DFT results

compound	symmetry	case	theory	theoretical minimum direct band gap [eV]
NaInSe2	R-3m	on the lattice of NaInS2	optB88-vdW	1.205